First-principles data

At the r²SCAN level, YNbO$_8$Te$_2$ in No. 64 shows a tellurium 5p occupation number per atom of 1.9, a Te 5p-band center vs. VBM (occupied states) of -4.51 eV, an oxygen 2p occupation number per atom of 4.9 and an O 2p-band center vs. VBM (occupied states) of -2.78 eV.

According to r²SCAN, Ni$_4$Ti$_3$Si$_4$ in No. 71 has an orbital-resolved DOS at E$_F$ for Ti 3d (eV⁻¹ per Ti atom) of 0.31, an orbital-resolved DOS at E$_F$ for Ni 3d (eV⁻¹ per Ni atom) of 0.14 and an orbital-resolved DOS at E$_F$ for Si 3p (eV⁻¹ per Si atom) of 0.050.

According to HSE, BeCsPO$_4$ in No. 62 has a calculated bandgap energy of 7.1 eV.

At the r2SCAN+rVV10 level, LaSrI$_4$ in No. 15 shows a NN La–I separation of 3.30 Å and a NN Sr–I separation of 3.33 Å.